First-principles data

With r2SCAN, we obtain for ordered Sn0.5Si0.5O2 (space group C2) an electron effective mass of 0.63 m₀.

With PW91, we obtain for yttrium monoaluminate (space group Imma) an electron effective mass of 0.80 m₀.

Calculations on LaBiAl2O6 (space group I-42m) with WC yield an electron effective mass of 0.30 m₀.

With PBEsol, we obtain for Cu1 Na2 P1 (space group Cmcm) (uniaxially strained by +2.4% along [100]) an electron effective mass of 0.24 m₀.

Calculations on ordered HTa0.5Nb0.5O3 (space group R3) with LDA yield an electron effective mass of 0.70 m₀.

Calculations on Mo2S3Se (space group P-3m1) with PBE+D3(BJ) yield an electron effective mass of 0.68 m₀.

With PBE, we obtain for 3R-moly disulfide (space group R3m) an electron effective mass of 0.62 m₀. Experimentally, MoS2 (P63/mmc) has an electron mass of 0.85 m_e (approximate, electron-doped surface layer, density of order 1e13 cm-2, ARPES).

Calculations on Mn2 Mo1 O7 Sn1 (space group Cm) (under biaxial strain of +2% in the (001) plane) with PBE (remark: doubtful) yield an electron effective mass of 1.75 m₀.

Calculations on InTaO4 (space group Cmc21) (on the lattice of TlTaO4) with PBE yield an electron effective mass of 0.45 m₀.

With PBEsol, we obtain for ordered In0.5Ga0.5P0.5As0.5 (space group P-4m2) (under biaxial strain of +0.75% in the (001) plane) an electron effective mass of 0.03 m₀.

With PBEsol, we obtain for ordered Na0.5Li0.5Se (space group P3m1) (remark: doubtful: the gap is so narrow that the bands may be inverted) an electron effective mass of 0.19 m₀.

Calculations on C1 Ge1 O4 (space group Cc) with PBEsol yield an electron effective mass of 0.65 m₀.

Calculations on Cd1 O4 Si1 Zn1 (space group Imma) with PBEsol yield an electron effective mass of 0.25 m₀.

Calculations on Ge1 Sc2 Se2 Te2 (space group I-4m2) (under biaxial strain of -1.2% in the (001) plane) with TASK yield an electron effective mass of 0.51 m₀.

Calculations on GeSi2O6 (space group C2) (+2% biaxial strain in the (001) plane, other dimensions held) with PBE+D3(BJ) yield an electron effective mass of 0.66 m₀.

With PBE, we obtain for Bi1 Na1 O6 Zr2 (space group R3) (under an applied pressure of 4 GPa) an electron effective mass of 0.61 m₀.